| formula | space group | functional | result |
|---|---|---|---|
| CeFe₂Cl₈ | #12 | r2SCAN+U+rVV10 shifted to the HSE06 gap | zero-frequency electronic refractive index 2.54; high-frequency dielectric constant ε_∞ 6.46; refractive index at a wavelength of 589 nm 1.91; long-wavelength refractive-index anisotropy 1.488; birefringence Δn at 589 nm 0.137; direct optical absorption onset E_onset at 1 μm⁻¹ 0.50 eV |
| Ca₃Y₂NpN₆ | #12 | r2SCAN shifted to the HSE06 gap | zero-frequency electronic refractive index 2.55; high-frequency dielectric constant ε_∞ 6.48; refractive index at a wavelength of 589 nm 2.73; long-wavelength refractive-index anisotropy 0.113; birefringence Δn at 589 nm 0.143; ν_d 9.4 |
| cesium dibromoiodide | #166 | r2SCAN+rVV10 shifted to the HSE06 gap | zero-frequency electronic refractive index 1.72; high-frequency dielectric constant ε_∞ 2.95; refractive index at a wavelength of 589 nm 1.80; long-wavelength refractive-index anisotropy 0.604; birefringence Δn at 589 nm 0.749; direct optical absorption onset E_onset at 1 μm⁻¹ 3.49 eV |
| C₁₇H₁₁NdO₁₁ | #2 | r2SCAN+rVV10 shifted to the HSE06 gap | zero-frequency electronic refractive index 1.80; high-frequency dielectric constant ε_∞ 3.23; refractive index at a wavelength of 589 nm 1.85; long-wavelength refractive-index anisotropy 0.355; birefringence Δn at 589 nm 0.399; ν_d 21 |
| Li₃Y₃HfS₈ | #166 | r2SCAN shifted to the HSE06 gap | zero-frequency electronic refractive index 2.36; high-frequency dielectric constant ε_∞ 5.57; refractive index at a wavelength of 589 nm 2.50; long-wavelength refractive-index anisotropy 0.135; birefringence Δn at 589 nm 0.170; direct optical absorption onset E_onset at 1 μm⁻¹ 3.21 eV |
| Cs2Al(NO3)5 | P3121 | r2SCAN shifted to the HSE06 gap | zero-frequency electronic refractive index 1.58; high-frequency dielectric constant ε_∞ 2.48; refractive index at a wavelength of 589 nm 1.60; long-wavelength refractive-index anisotropy 0.098; birefringence Δn at 589 nm 0.105; ν_d 43 |
| Y₂MoO₅ | #62 | r2SCAN+U shifted to the HSE06 gap | zero-frequency electronic refractive index 2.24; high-frequency dielectric constant ε_∞ 5.04; refractive index at a wavelength of 589 nm 2.31; long-wavelength refractive-index anisotropy 0.049; birefringence Δn at 589 nm 0.058; direct optical absorption onset E_onset at 1 μm⁻¹ 3.17 eV |
| GaMo4Se8 | Imm2 | r2SCAN shifted to the HSE06 gap | zero-frequency electronic refractive index 3.50; long-wavelength refractive-index anisotropy 0.014; birefringence Δn at 589 nm 0.110; direct optical absorption onset E_onset at 1 μm⁻¹ 0.92 eV; calculated absorption onset relative to the band gap 0.02 eV; direct-transition absorption coefficient α(589 nm) 4.3 per μm |
| NdOsO₄ | #33 | r2SCAN shifted to the HSE06 gap | zero-frequency electronic refractive index 2.66; high-frequency dielectric constant ε_∞ 7.10; refractive index at a wavelength of 589 nm 3.35; long-wavelength refractive-index anisotropy 0.279; birefringence Δn at 589 nm 0.647; direct optical absorption onset E_onset at 1 μm⁻¹ 2.19 eV |
| Na₃Sc₂V₃O₁₂ garnet | - | r2SCAN shifted to the HSE06 gap | zero-frequency electronic refractive index 1.98; high-frequency dielectric constant ε_∞ 3.94; refractive index at a wavelength of 589 nm 2.04; ν_d 25; direct optical absorption onset E_onset at 1 μm⁻¹ 4.96 eV; calculated absorption onset relative to the band gap 0.15 eV |
| Li₂Pb₃PaS₆ | #12 | r2SCAN shifted to the HSE06 gap | zero-frequency electronic refractive index 2.57; high-frequency dielectric constant ε_∞ 6.61; refractive index at a wavelength of 589 nm 2.72; long-wavelength refractive-index anisotropy 0.131; birefringence Δn at 589 nm 0.171; direct optical absorption onset E_onset at 1 μm⁻¹ 2.48 eV |
| BiGaAl2S6 | C2/c | r2SCAN+rVV10 shifted to the HSE06 gap | zero-frequency electronic refractive index 2.42; high-frequency dielectric constant ε_∞ 5.86; refractive index at a wavelength of 589 nm 2.58; long-wavelength refractive-index anisotropy 0.146; birefringence Δn at 589 nm 0.184; ν_d 12 |